Computed values

reaction Ru(cymene)(tmm)(g) + 14 NH3(g) → Ru(s) + 14 HCN(g) + 24 H2(g), cymene: p-cymene, tmm: trimethylenemethane
functional: ωB97M-V with measured sublimation enthalpies
remark: this method missed its lab check
ΔH_rxn(298 K): 25.56 eV

Ti on free-standing 1L h-BN with a V_B under +2% biaxial strain (tensile)
functional: HSE06+rVV10 on r2SCAN+rVV10 geometries
remark: the same calculation in r2SCAN+rVV10 missed its lab check
binding energy at the global-minimum site with respect to the free atom, positive if bound: 11.68 eV
saddle-point energy for passing through, measured from the free-atom limit: -10.72 eV
relative energy of the deepest site (zero: adatom on pristine sheet): -10.89 eV
E_TS for penetration vs. adatom on the pristine sheet: -9.92 eV

NiAl in Pm-3m, Ti migration by the vacancy mechanism, on Ni's site, paired with a vacancy of Ni, rich limits set by the pure elements or spontaneous vacancies, ignoring other compounds
functional: DFT-r2SCAN
remark: this method missed its lab check; an upper bound; diffusion in real samples may be far faster
Q with thermal equilibrium vacancies (Ni-rich limit): 3.78 eV
Q with thermal equilibrium vacancies (Al-rich limit): 2.72 eV

gaseous TiF2, name: titanium difluoride
functional: ωB97X-D3(BJ)
harmonic wave number ν̃ of vibration 1 of 3 in order of increasing energy: 119 1/cm
harmonic wave number ν̃ of vibration 2 of 3 in order of increasing energy: 622 1/cm
harmonic wave number ν̃ of vibration 3 of 3 in order of increasing energy: 734 1/cm

MgCuAl2 in Cmcm, No. 63
functional: DFT-HSE06
remark: not checked against measurements
specific Sharvin conductance, (001) plane: 0.661 ×10¹⁵ S/m²
specific Sharvin conductance, (100) plane: 0.622 ×10¹⁵ S/m²
specific Sharvin conductance, (010) plane: 0.492 ×10¹⁵ S/m²
specific Sharvin conductance, (110) plane: 0.620 ×10¹⁵ S/m²
specific Sharvin conductance, (101) plane: 0.668 ×10¹⁵ S/m²
specific Sharvin conductance, (011) plane: 0.635 ×10¹⁵ S/m²

rutile TiO2 with 2 La for Ti and 1 O vacancy in 8 formula units, lowest arrangement found, stress-free, space group P1, the ideal rutile cell's axes a ≤ b, single domain at 0 K and fixed strain
functional: DFT (LDA)
remark: the same calculation in r2SCAN+rVV10 missed its lab check; the rutile cell is probably only metastable; the rutile cell is partly reconstructed; undoped rutile TiO2 comes out much too soft
c-axis relative permittivity between −1 and +1 MV/cm: 24.9
dielectric polarization induced by a c-axis bias of 1 MV/cm of the stiffer polarity: 2.09 μC/cm2
dielectric energy density at 1 MV/cm along the stiffer of the ±c directions: 1.04 J/cm³
polarization change ΔP from 0 to 1 MV/cm along the softer of the ±c directions: 2.15 μC/cm2
W_st at 1 MV/cm (field along the softer of ±c): 1.08 J/cm³

clean (110)-oriented RuAl surface, surface Ru atom (bonded to 6 Al and 4 Ru, and to Al of the adsorbate; level with the adsorbate-free surface's top heavy atom) beside reacted AlMe2(OiPr) (split into C4H10AlO (on Al and Ru) and CH3 (on Ru)), areal coverage of 1.00 per square nanometer
functional: PBEsol ΔSCF on r2SCAN+rVV10 geometries
remark: its lab check passed, but had no case like this; its calibration, in a metal, may not carry over; other products may be lower
Ru 3d5/2 XPS peak position on a Fermi-referenced binding-energy scale calibrated with one measured line: 278.56 eV

InF3(01-12), reaction In* + 3 F* + 2 HNMe2(g) → In vacancy + InF(NMe2)2(g) + 2 HF(g) at a top In atom (originally bonded to 6 F), 1.17 nm² cell
functional: RPBE//r2SCAN+rVV10
remark: r2SCAN+rVV10 missed its lab check on which materials etch
energy change of the overall reaction per etched atom: 4.47 eV

α-GeSe in Pnma, Ti on Ge's site
functional: DD-RSH-CAM
r_min(Ti–Se), charge state q = +1: 2.56 angstrom
off-centre displacement of the Ti atom at charge +1: 0.50 angstrom
r_min(Ti–Se), charge state q = 0: 2.65 angstrom
off-centre displacement of the Ti atom at charge 0: 0.62 angstrom

a-GaZnO (Ga:Zn = 5:1), 102 O atoms, pristine, quenched model 2
functional: LAK on r2SCAN geometries
remark: such values missed their lab check; a learned potential made the glass
overall mean magnitude of the ¹⁷O NMR quadrupolar coupling C_Q: 4.58 MHz
average absolute ¹⁷O NQCC (C_Q) across the 3 sites bonded to 2 metal cations: 4.78 MHz
average absolute ¹⁷O NQCC (C_Q) across the 89 sites bonded to 3 metal cations: 4.78 MHz
average absolute ¹⁷O NQCC (C_Q) across the 10 sites bonded to 4 metal cations: 2.81 MHz

a-InGaO (In:Ga = 1:1), O atom (bonded to 1 In and 2 Ga; 3.51 Å from the defect) at an O vacancy (charge 0; the missing O was bonded to 3 In and 1 Ga; nearest metals Ga at 1.8 Å, In at 1.8 Å, In at 2.2 Å, In at 2.5 Å and Ga at 3.3 Å)
functional: DFT-r2SCAN
remark: not checked against measurements; a learned potential made the glass; with the core hole its sign may differ
O 1s BE shift (initial state only) vs. mean O BE of the defect-free film: 0.22 eV
defect-induced initial-state shift in the O 1s binding energy of the same atom: -0.02 eV

two H at a single O vacancy site in amorphous In Ga Zn oxide with In, Ga and Zn in the atomic ratio 2:1:2
functional: DFT-r2SCAN
remark: a learned potential made the glass; not checked against measurements
site-to-site standard deviation of the lowest H hopping barrier, metal-to-metal hops, q = 0: 0.22 eV

surface reaction CHCHCHCCH(a) → CHCHCH(a) + CHC(a) over Si-terminated IrSi(011) (axes b < a < c)
functional: harmonic transition-state theory on RPBE//rev-vdW-DF2
log10(k_f/s⁻¹) at 200 °C: 0.3
log10(k_f/s⁻¹) at 300 °C: 2.7
log10(k_f/s⁻¹) at 400 °C: 4.3
log₁₀(k_−1/s⁻¹), reverse step, per site with θ = 1 for each reacting adsorbate, T = 300 °C: 4.7

SiClF(ads) → SiF(ads) + Cl(ads) on C54-TiSi2(131) (Si/Ti termination, a < b < c)
functional: rev-vdW-DF2
remark: not checked against measurements
ΔE of reaction with adsorbates at infinite separation: -0.40 eV

surface step H2O* + F* ⟶ HF* + OH* on θ-CuAl2(001) terminated by Al
functional: RPBE//rev-vdW-DF2
remark: not checked against measurements
ΔE of reaction with adsorbates at infinite separation: 0.74 eV

a-Al2O3 with 7.2 OH/nm², reaction O-H* + SiMe3(NMe2) → O-SiMe3* + HNMe2 (first ligand exchange), 1.11 nm² slab cell
functional: ωB97M-V//r2SCAN+rVV10
remark: not checked against measurements; one patch of a glass that a learned potential made
binding energy before reaction (negative if bound): -1.30 eV
reaction energy with both reactants and products at infinite separation: -1.07 eV
reaction energy at the most stable site found, from separated reactants to separated products: -1.11 eV
E_rxn with the gaseous product still adsorbed, relative to the separated reactants: -1.70 eV
E_des (product): 0.64 eV